Calculations on the complex formed by a substitutional boron atom and a substitutional beryllium atom in cubic C [Fd-3m, cubic] (in its lowest form at each charge) with HSE yield a formation enthalpy change ΔHf of the defect (q = -1, EF = E_VBM) at -1.5% hydrostatic volumetric strain of 256 meV, a formation enthalpy change ΔHf of the defect (q = -1, EF = E_VBM) at +1.5% hydrostatic volumetric strain of -257 meV, a ΔEf at -2% biaxial strain in the (001) plane, lowest-energy defect orientation, q = -1, EF = E_VBM of 392 meV, a ΔEf at +2% biaxial strain in the (001) plane, lowest-energy defect orientation, q = -1, EF = E_VBM of -905 meV, a formation energy at -1% strain under [110] uniaxial stress relative to the unstrained crystal, charge state -1, energetically most favourable orientation, Fermi level at the valence band maximum of 20 meV and a formation energy at +1% strain under [110] uniaxial stress relative to the unstrained crystal, charge state -1, energetically most favourable orientation, Fermi level at the valence band maximum of -271 meV. With HSE, we obtain for the complex formed by lutetium on the hafnium site and sulfur on the oxygen site in monoclinic HfO2 (in its lowest form at each charge) (remark: not checked against measurements) a formation enthalpy change ΔHf of the defect (q = -1, EF = E_VBM) at -1.5% hydrostatic volumetric strain of 160 meV, a formation enthalpy change ΔHf of the defect (q = -1, EF = E_VBM) at +1.5% hydrostatic volumetric strain of -166 meV, a ΔE_form (-2% biaxial strain, (001) plane, q = -1, EF at VBM) of 889 meV, a ΔE_form (+2% biaxial strain, (001) plane, q = -1, EF at VBM) of -767 meV, a change in defect formation energy at -1% strain under uniaxial stress along [100], charge state -1, Fermi level at the VBM of 68 meV and a change in defect formation energy at +1% strain under uniaxial stress along [100], charge state -1, Fermi level at the VBM of -77 meV. Calculations on the complex formed by magnesium on the silicon site and a carbon vacancy in 4H-SiC (in its lowest form at each charge) with HSE (remark: not checked against measurements) yield a ΔE^f (q = 0, hydrostatic, ΔV/V0 = -1.5%) of 86 meV, a ΔE^f (q = 0, hydrostatic, ΔV/V0 = +1.5%) of -96 meV, a change in defect formation energy at -2% biaxial strain in the (001) plane for charge state 0 of 166 meV, a change in defect formation energy at +2% biaxial strain in the (001) plane for charge state 0 of -292 meV, an E_form(ε = -1%) − E_form(ε = 0), uniaxial σ ∥ [100], q = 0, lowest-energy orientation of 34 meV and an E_form(ε = +1%) − E_form(ε = 0), uniaxial σ ∥ [100], q = 0, lowest-energy orientation of -68 meV. Calculations on Ti on Al's site next to Zn on Al's site in wurtzite AlN [P63mc] (in its lowest form at each charge) with HSE (remark: not checked against measurements) yield a formation enthalpy change ΔHf of the defect (q = -1, EF = E_VBM) at -1.5% hydrostatic volumetric strain of 174 meV, a formation enthalpy change ΔHf of the defect (q = -1, EF = E_VBM) at +1.5% hydrostatic volumetric strain of -172 meV, a ΔE_form (-2% biaxial strain, (001) plane, q = -1, EF at VBM) of 630 meV, a ΔE_form (+2% biaxial strain, (001) plane, q = -1, EF at VBM) of -666 meV, a formation energy at -1% strain under [100] uniaxial stress relative to the unstrained crystal, charge state -1, energetically most favourable orientation, Fermi level at the valence band maximum of 112 meV and a formation energy at +1% strain under [100] uniaxial stress relative to the unstrained crystal, charge state -1, energetically most favourable orientation, Fermi level at the valence band maximum of -125 meV.